| formula | symmetry | functional | computed band-gap energy [eV] |
|---|---|---|---|
| Ni3FeV2 | P4/mmm, no. 123 | DFT-HSE06 | 0.00 |